Computed values

SevenNet-0 (machine-learned potential) predicts that Ni<sub>3</sub>AuInBi in P3m1 has a lowest zone-center optical phonon frequency (negative if imaginary) of 35.47 cm^-1.